{"compound": "C15b Laves phase MgCu4Sn", "method": "GGA-PBEsol", "remark": "doubtful", "DOS near EF (about ±0.2 eV) [states/eV per atom]": 0.147}
{"compound": "alpha-Ta2C", "space_group": "P-3m1", "system": "-1.5% (0001) biaxial strain", "method": "r²SCAN", "remark": "doubtful: the k-mesh, or the interpolation on it, may be too coarse", "DOS near EF (about ±0.2 eV) [states/eV per atom]": 0.220, "⟨vF⟩ [10⁵ m/s]": 4.457}
{"compound": "GeSi3C3Sn", "space_group": "P3m1", "system": "+1.6% [11-20] uniaxial strain, lateral dimensions fixed", "method": "GGA-PBE", "DOS near EF (about ±0.2 eV) [states/eV per atom]": 0.122, "E_strained − E_unstrained [meV atom⁻¹]": 2.500, "uniaxial stress σ (positive in tension) [GPa]": 3.637}
{"compound": "MoTaN2", "space_group": "Pnnm", "method": "GGA-PBE", "DOS near EF (about ±0.2 eV) [states/eV per atom]": 0.461}
{"compound": "TlCu4Se3", "space_group": "P4/mmm", "method": "GGA-PBEsol", "DOS near EF (about ±0.2 eV) [states/eV per atom]": 0.332}
{"compound": "IrCuAl2", "space_group": "Cmme", "system": "+2.4% biaxial strain in (010), no Poisson relaxation", "method": "GGA-PBEsol", "DOS near EF (about ±0.2 eV) [states/eV per atom]": 0.092, "E_strained − E_unstrained [meV atom⁻¹]": 19.97, "direction-averaged in-plane stress σip (positive for tension) [GPa]": 9.612}
{"compound": "K2Sn2CS", "space_group": "P3m1", "method": "GGA-PBE", "DOS near EF (about ±0.2 eV) [states/eV per atom]": 0.747}
{"compound": "L12 Fe3Ni", "method": "WC", "DOS near EF (about ±0.2 eV) [states/eV per atom]": 1.317, "⟨vF⟩ [10⁵ m/s]": 2.703, "spin polarization around the Fermi energy [%]": -41.58, "maximum site-projected spin moment [Bohr magnetons]": 2.534}
{"compound": "NbWS4", "space_group": "Cm", "system": "uniaxial strain ε = -4.5% along [010]", "method": "r2SCAN+D3(BJ)", "DOS near EF (about ±0.2 eV) [states/eV per atom]": 0.456, "E_strained − E_unstrained [meV atom⁻¹]": 27.90, "uniaxial stress σ (positive in tension) [GPa]": -10.92}
{"compound": "Ga-II", "space_group": "I-43d", "system": "+1% (111) biaxial strain", "method": "WC", "DOS near EF (about ±0.2 eV) [states/eV per atom]": 0.400}
{"compound": "LuPb2", "space_group": "I4/mmm", "method": "GGA-PBE", "DOS near EF (about ±0.2 eV) [states/eV per atom]": 0.878, "free-carrier plasma energy averaged over all directions [eV]": 6.523, "in-plane Drude plasma frequency [eV]": 6.925, "unscreened plasma frequency along c [eV]": 5.635, "(ρλ)_avg over directions [10⁻¹⁶ Ω m²]": 8.611, "basal-plane resistivity scaling figure of merit (ρ0λ) [10⁻¹⁶ Ω m²]": 7.845}
{"compound": "MgSnP2C2", "space_group": "Pmm2", "method": "GGA-PBEsol", "DOS near EF (about ±0.2 eV) [states/eV per atom]": 0.324}